Crystal & Symmetry & Case & Theory & Remark & Result \\
\hline
NbWSi4 & Amm2 & - & GGA-PBEsol & - & near-Fermi-level density of states (DOS, window half-width ≈ 0.2 eV) 0.579 states/eV per atom \\
PbSn & F222 & -0.5% biaxial strain in the (100) plane & DFT-LDA & - & near-Fermi-level density of states (DOS, window half-width ≈ 0.2 eV) 0.526 states/eV per atom \\
ZrSeTe & P-6m2 & lattice fixed to that of WSeTe & GGA-PBE & - & near-Fermi-level density of states (DOS, window half-width ≈ 0.2 eV) 0.733 states/eV per atom \\
rock-salt InN & Fm-3m & +0.75% biaxial strain in the (001) plane & DFT-LDA & doubtful & near-Fermi-level density of states (DOS, window half-width ≈ 0.2 eV) 0.016 states/eV per atom \\
MoSiC2 & P-4m2 & - & DFT-LDA & - & near-Fermi-level density of states (DOS, window half-width ≈ 0.2 eV) 0.665 states/eV per atom; mean Fermi speed 3.959 10⁵ m/s; Hill-averaged shear modulus GH 62.52 GPa; Hill Young's modulus EH 171.5 GPa; stiffness matrix element C11 340.6 GPa; stiffness matrix element C12 117.4 GPa \\
HfVTiN3 & P3m1 & lattice fixed to that of HfZrTiN3 & GGA-PBEsol & - & near-Fermi-level density of states (DOS, window half-width ≈ 0.2 eV) 0.557 states/eV per atom \\
BaIn4 & I4/mmm & - & GGA-PBE & - & near-Fermi-level density of states (DOS, window half-width ≈ 0.2 eV) 0.300 states/eV per atom \\
Mn3Ag2Cu5 & P4/mmm & - & DFT-LDA & - & near-Fermi-level density of states (DOS, window half-width ≈ 0.2 eV) 0.659 states/eV per atom; spin polarisation in the vicinity of the Fermi level -57.49 %; maximum site-projected spin moment 3.244 μB \\
A15 Nb3Rh & - & (001) biaxial strain, ε = +0.8% & WC & - & near-Fermi-level density of states (DOS, window half-width ≈ 0.2 eV) 0.773 states/eV per atom \\
HfNbWC3 & P3m1 & lattice fixed to that of TaNbWC3 & r²SCAN & - & near-Fermi-level density of states (DOS, window half-width ≈ 0.2 eV) 0.329 states/eV per atom \\
Bi2RuTiO6 & P4/mmm & - & r²SCAN & - & near-Fermi-level density of states (DOS, window half-width ≈ 0.2 eV) 0.365 states/eV per atom; spin polarisation in the vicinity of the Fermi level -36.94 %; maximum site-projected spin moment 0.515 μB \\
ordered PbGe0.75Sn0.25 & Pmm2 & - & GGA-PBEsol & - & near-Fermi-level density of states (DOS, window half-width ≈ 0.2 eV) 0.200 states/eV per atom \\